Simulation summary

(0001) face of ruthenium with 25% of its hcp hollows filled by oxygen in a 2×2 superstructure, surface Ru atom (bonded to H, O and 9 Ru, and to Si of the adsorbate; 1.0 Å below the adsorbate-free surface's top heavy atom; one of 2 alike) beside reacted SiH4 (split into SiH2 (on Ru) and 2 × H (on Ru)), surface concentration Γ = 0.99 nm⁻² by RPBE ΔSCF on r2SCAN+rVV10 geometries (remark: its lab check passed, but had no case like this; other products may be lower) -> ruthenium 3d5/2 electron binding energy below the Fermi level after calibration against a single experimental peak 280.00 eV, EB(Ru 3d5/2) − EB(substrate Ru 3d5/2) 0.00 eV
clean RuAl(110), surface Ru atom (bonded to 6 Al and 4 Ru, and to Cl of the adsorbate; 0.2 Å above the adsorbate-free surface's top heavy atom; one of 3 alike) beside intact adsorbed SnCl4, surface concentration Γ = 1.00 nm⁻² by RPBE ΔSCF on r2SCAN+rVV10 geometries (remark: its lab check passed, but had no case like this; partly dissociated, with a bond stretched by over 18%; its calibration, in a metal, may not carry over; at best metastable, as a reacted form is lower) -> ruthenium 3d5/2 electron binding energy below the Fermi level after calibration against a single experimental peak 278.87 eV
clean TiN(100), Ru atom (in C5H5Ru; bonded to 5 C, and to N of the surface) of the adsorbed product of the step RuCp2 → Ru(C5H5)* + C5H5*, surface concentration Γ = 0.86 nm⁻² by RPBE ΔSCF on r2SCAN+rVV10 geometries (remark: its lab check passed, but had no case like this; its calibration, in a metal, may not carry over; the product may have lower forms; less sure for a transition metal in a compound) -> ruthenium 3d5/2 electron binding energy below the Fermi level after calibration against a single experimental peak 279.54 eV